With DFT-r2SCAN, we obtain for Nb₂RhIr₅ (Pbam) an ε2 at 3 eV excluding the intraband (Drude) term of 40 and an ε2 at 5 eV excluding the intraband (Drude) term of 12.
Calculations on Cu₃VSe₂S₂ (Cmm2) with r2SCAN shifted to the HSE06 gap yield a zero-frequency electronic refractive index of 2.76, an ε_inf of 7.62, an index of refraction n for 589 nm light of 3.28, an optical birefringence (λ → ∞) of 0.061, an optical anisotropy Δn (589 nm) of 0.101 and a direct absorption edge (α = 1 μm⁻¹) of 2.35 eV.
Calculations on BaVSeS₂ (Amm2) with DFT-r2SCAN yield a ρλ along the worst axis of 242 ×10⁻¹⁶ Ω m² and a degree of spin polarization of the current of 84 %.
With DFT-HSE06, we obtain for Mg₃₀CoVO₃₂ (P4/mmm) a maximum absolute local magnetic moment on Co (atomic-sphere integration) of 2.60 μB and a maximum absolute local magnetic moment on V (atomic-sphere integration) of 2.20 μB.